Simulation summary

SiO2(101) (α-cristobalite, single SiOH: 4.9 nm⁻²), C atom (in C12H16HfN; bonded to 3 H and C; one of 2 alike) of the adsorbed product of the step O-Hf(MeCp)2(OMe)* + NH3 → O-Hf(MeCp)2(NH2)* + MeOH (earlier: Hf(MeCp)2Me(OMe) binds at O-H and loses Me as CH4), at a coverage of 0.61/nm² | PBEsol ΔSCF on r²SCAN+rVV10 geometries (remark: its lab check passed, but had no case like this; the product may have lower forms) | core-level C 1s binding energy (from the vacuum level of the adsorbate-free surface, calibrated to one measured line): 290.77 eV
(2×2)-O_hcp/Ru(0001) at θ_O = 0.25, C atom (bonded to 2 H, C and S) of intact adsorbed BuSH, at a coverage of 0.99/nm² | r²SCAN ΔSCF on r²SCAN+rVV10 geometries (remark: its lab check passed, but had no case like this) | core-level C 1s binding energy (from the Fermi level, calibrated to one measured line): 284.89 eV
amorphous HfO2 with 6.7 OH per nm², C atom (bonded to 3 H and Al; C-Al 1.95 Å) of intact adsorbed AlMe2Cl, coverage 0.84 per nm² | PBEsol ΔSCF on r²SCAN+rVV10 geometries (remark: its lab check passed, but had no case like this; one small patch, and a learned potential made the glass) | core-level C 1s binding energy (from the vacuum level of the adsorbate-free surface, calibrated to one measured line): 287.53 eV
half-monolayer (2×1) phase of O in triply coordinated sites on Mo(110), C atom (in C5MoO5; bonded to O and Mo; one of 3 alike) of reacted Mo(CO)6 (split into C5MoO5 (on Mo and O) and CO (on Mo)), at a coverage of 0.89/nm² | PBEsol ΔSCF on r²SCAN+rVV10 geometries (remark: its lab check passed, but had no case like this; other products may be lower) | core-level C 1s binding energy (from the Fermi level, calibrated to one measured line): 286.01 eV